## an O vacancy near the interface of amorphous HfO2 on amorphous In2O3, 5.4 Å into the amorphous HfO2 from interface 1
TASK results
remark: one site in one model; shallow levels aren't counted; a nearby site is lower; a lower state of another sort isn't counted; a lower structure may be missing
only stable charge state within the gap of amorphous In2O3: 2 e